[r2SCAN+rVV10] MgWO3(TeO3) [R3]: electron effective mass m* = 0.94 m_0